When YbPb (101) [P4/mmm, tetragonal] (11.0 Å thick) is calculated with MS-PBEl, the work function φ is 3.62 eV.
When RhCu3Ga3 (0001) [P63/m, hexagonal] (8.2 Å thick) is calculated with r²SCAN, the work function φ is 4.68 eV.
When the (10-10) surface of Y3Au5 [P-62m] (12.6 Å film) is calculated with GGA-PBEsol, the work function φ is 3.55 eV.
We ran r²SCAN on the (10-10) surface of Zr3RuZn2 [P-3m1] (8.0 Å film) and found that its work function φ is 3.79 eV.